formula; space group; case; method; remark; result
Ta; Im-3m; -; DFT-PBE; -; "N(E) within ~0.2 eV of EF 1.349 states/eV per atom; avg. Fermi velocity vF 5.872 10⁵ m/s"
trigonal B2NP; P3m1; -; DFT-PBEsol; -; calculated band gap 0.3 eV
tetragonal Sr2RuSnO6; P4/mmm; -; SevenNet-0 (machine-learned potential); without LO-TO splitting; maximum zone-center phonon frequency (no LO-TO splitting) 709 cm-1
orthorhombic ScTi2V; Pmm2; lattice parameters set to ScHf2V values; DFT-PBEsol; -; calculated band gap 0.0 eV
orthorhombic Hf3WO8; Amm2; -; MS2; doubtful: it includes the strain energy of another functional's geometry; heat of formation -3.1 eV atom⁻¹
tetragonal YScN2; P4/mmm; strained +1.8% in shear between [001] and [110]; MACE-MPA-0 (machine-learned potential); -; min. optical phonon freq. at Γ (imag. as negative) -85.50 cm-1
hexagonal MoSeTe; P-6m2; -; DFT (LDA); -; orientationally averaged effective hole mass (harmonic average) 0.770 mₑ
Cu3PAs; P-6m2; at 8 GPa; DFT-PBE; -; calculated band gap 0.0 eV